Computed values

Bi$_{2}$Te$_{3}$, 2D sheet, bilayer, 180° twist, Te on top of Te | rSCAN | ionization potential (IP): 5.36 eV
ordered In$_{0.5}$Ga$_{0.5}$O, 2D sheet, double layer, 180° relative rotation, O facing a hollow of the other layer | DFT-PBE (remark: doubtful) | ionization potential (IP): 7.36 eV
HfSe$_{2}$, 2D sheet, two monolayers in the same orientation, selenium above selenium | revTPSS | ionization potential (IP): 5.56 eV
InTe, 2D sheet, bilayer, 0° twist, Te atop In | PBE+D3(BJ) | ionization potential (IP): 5.04 eV
MoS$_{2}$, 2D sheet, bilayer, parallel stacking, S above a hollow site | MS2 (remark: doubtful) | ionization potential (IP): 5.54 eV
MoSe$_{2}$, 2D sheet, two monolayers in the same orientation, selenium above selenium | PBE+D3(BJ) | ionization potential (IP): 5.26 eV
GeBi$_{2}$SeTe$_{3}$, 2D sheet | DFT-PBEsol (remark: doubtful) | ionization potential (IP): 4.60 eV
Sb$_{2}$SeTe$_{2}$, 2D sheet | PBE+D3 (remark: doubtful) | ionization potential (IP): 5.41 eV
InGaSSe, 2D sheet, two monolayers stacked with a 180° twist, selenium above sulfur | r2SCAN+D3(BJ) (remark: doubtful) | ionization potential (IP): 6.05 eV
GeSb$_{2}$Se$_{4}$, 2D sheet | rev-vdW-DF2 (remark: doubtful) | ionization potential (IP): 5.81 eV
WS$_{2}$, 2D sheet | DFT-r2SCAN | ionization potential (IP): 5.94 eV
Sb₂SSeTe, 2D form, parallel bilayer, Te-on-Sb stacking | PBEsol+D3(BJ) (remark: doubtful) | ionization potential (IP): 5.79 eV
WSSe, 2D sheet, bilayer, 0° twist, Se atop W | DFT-HSE06 (remark: doubtful) | ionization potential (IP): 6.06 eV
GeSe, 2D sheet | DFT-r2SCAN (remark: doubtful) | ionization potential (IP): 6.31 eV
Bi2Se3, sheet, two layers, parallel, Se over a deeper Se | PBE+D4 | ionization potential (IP): 5.57 eV
MoSTe, sheet | PBE+D3(BJ) (remark: doubtful) | ionization potential (IP): 4.46 eV